ordered InAs0.125P0.125Sb0.75 (Imm2) | DFT (r2SCAN) | a-axis length: 9.074 Å | cell parameter along the b axis: 9.087 Å | unit-cell parameter c: 12.86 Å | density: 5.498 g/cm3 | average nearest-neighbor distance ⟨d_NN⟩: 2.723 Å | d_min(Sb–first shell): 2.787 Å
TiSrO3 (Amm2), 6 GPa | GW (G0W0 from PBE) | theoretical minimum direct energy gap: 3.746 eV [experiment: TiSrO3 (cubic perovskite, Pm-3m) at ambient pressure: smallest direct gap 3.75 eV (Γ-Γ)]
PdPtFeMn (Pmmm), same cell size and shape as MnFePtNi | DFT (PBEsol) | net magnetic moment μ: 1.73 μ_B/atom
ZrPtS2Se2, sheet, +1.5% biaxial strain in its plane | HSE06@PBE (remark: doubtful) | ionization potential (IP): 5.99 eV